Simulation summary

[SCAN] Pd9Sn2Pb [P-3m1] (remark: doubtful: it includes the strain energy of another functional's geometry): energy of mixing from Pd3Sn and Pd3Pb in the Pm-3m structure = 1.964 meV/atom